First-principles data

| formula | symmetry | case | theory | remark | result |
|---|---|---|---|---|---|
| an adlayer of N(CH3)3 on Al/Ru-terminated RuAl(110) | - | 1.01 nm² cell | r2SCAN+rVV10//rev-vdW-DF2 | not checked against measurements; the slab's lower magnetic state isn't used | E_ads per adsorbate at 1.0 nm⁻² (average, negative = bound) -1.25 eV; E_ads per adsorbate at 2.0 nm⁻² (average, negative = bound) -1.19 eV |
| non-crystalline In-Ga oxide of metal composition In:Ga = 3:1 | - | In atom (bonded to 5 O; to 6 O without the defect; 3.77 Å from the defect) at an O vacancy holding one H (charge +1; as H on metal; the missing O was bonded to 4 In; nearest metals In at 1.9 Å, In at 2.3 Å, In at 2.6 Å, In at 2.8 Å and In at 3.3 Å) | DFT-r2SCAN | not checked against measurements; a learned potential made the glass; without the cell's charged background, about 0.2 eV higher per unit of positive charge; with the core hole its sign may differ | initial-state In 1s core-level shift (CLS) from the mean In binding energy in the defect-free film -0.10 eV; In 1s binding energy shift in the initial-state approximation, relative to the same atom without the defect -0.02 eV |
| transition state 2 of the SiF3-Ge(GeH3)3 + HF2⁻ reaction in aqueous solution (Si–Ge scission, cluster model of SiGe) | - | 3 further explicit waters, etchant at 1 mol/L, associative path; at this point: Si-F forms and H transfer | B3LYP-D4/C-PCM | - | length of the Si–Ge bond to the leaving group 2.422 Å; imaginary-mode frequency νi (magnitude) 103 1/cm; forming Si–F bond distance 2.423 Å; angle θ between the incipient bond and the bond to the leaving group (LG) 82 deg |
| Ru | P63/mmc | pair of boron and oxygen interstitials, 96-site supercell, B–O distance 1.55 Å, 3 shared host neighbors, B coordinated by 6 Ru and O by 4 Ru | RPBE on rescaled r2SCAN geometries | not checked against measurements; may not be converged with the cell's size | E_bind (> 0 attractive, < 0 repulsive) -1.170 eV |